{"compound": "ordered Hf0.5Ti0.5N", "space_group": "P4/mmm", "method": "r²SCAN", "density of states within about 0.4 eV of the Fermi level [states/eV per atom]": 0.406}